Computed values

r²SCAN predicts that the (001) surface plane of ThPd [Pnma] (14.5 Å thick layer) has a surface energy of 1.44 J/m2.
As measured, undoped ZrO2 (tetragonal, P42/nmc) has a band gap of 5.8 eV. GGA-PBEsol predicts that a substitutional In impurity at the Zr site (In_Zr) in ZrO2 (zirconia) [P42/nmc] (1/8 substitution) has a calculated widest gap near the Fermi level of 3.930 eV and a calculated gap between filled and empty levels of 0.000 eV.
optB88-vdW gives a two-dimensional (2D) nanosheet of WMoTe4 [Pmma] (1 ML) a hole mass (harmonic mean over directions) of 0.562 m_e.
PET-OMat-S (machine-learned potential) predicts that YCd2Si2 [P-3m1] has a volume of 22.5 Å³/atom.
r²SCAN gives a (11-20)-oriented film of CsMgCl3 (cesium magnesium chloride) (around 7 Å in thickness, indices relative to the ordered structure's axes) an ionization potential of 7.11 eV.
r²SCAN predicts that the (100) surface plane of ZrGa2-type TiAl2 (3.9 Å thick layer) has a density of states within about 0.2 eV of the Fermi level of 0.666 states/eV per atom.
r²SCAN predicts that a sheet of PbS has a lattice constant a of 4.218 Å, a mean distance to the nearest neighbour of 2.660 Å, a height between the outermost atoms of 2.859 Å and a mean distance from S to its 5 nearest neighbours of 2.923 Å.
GGA-PBE gives Al5P4Sb [Imm2] a volume of 22.5 Å³/atom.